DFT results

According to r2SCAN+rVV10 shifted to the HSE06 gap, (NH$_4$)$_2$C$_4$O$_4$ (#14) has a refractive index for 589 nm light polarised at an angle of 23° to the a-axis of 1.49, a n at 589 nm along the indicatrix axis 14° from the crystallographic c axis of 1.95 and a n (E ∥ b, λ = 589 nm) of 1.95.
At the r2SCAN meta-GGA level, GeNZr$_2$ (#194) (remark: metallic, and in good metals electrons carry most of the heat) shows an electronic thermal conductivity κ$_e$ at 300 K estimated using the Wiedemann-Franz law of 30 W/m-K, a Pugh's ratio B/G of 2.06, a longitudinal elastic wave velocity (v$_l$) of 6.24 km s⁻¹, a v$_t$ of 3.39 km s⁻¹, a Debye-averaged speed of sound of 3.78 km s⁻¹, a Θ$_D$ of 448 K and an amorphous limit of the lattice thermal conductivity of 1.1 W/m-K.
According to r2SCAN meta-GGA, CCr$_2$Ga (#166) (remark: metallic, and in good metals electrons carry most of the heat) has a Pugh's ratio B/G of 1.66, a longitudinal elastic wave velocity (v$_l$) of 6.31 km s⁻¹, a v$_t$ of 3.65 km s⁻¹, a Debye-averaged speed of sound of 4.05 km s⁻¹, a Θ$_D$ of 528 K and an amorphous limit of the lattice thermal conductivity of 1.5 W/m-K.
According to r2SCAN meta-GGA, LaAlSi2 (Pnma) has a La-5d N(E$_F$) per eV per La atom of 0.54, a La-4f N(E$_F$) per eV per La atom of 0.16, an Al-3p N(E$_F$) per eV per Al atom of 0.19 and a Si-3p N(E$_F$) per eV per Si atom of 0.21.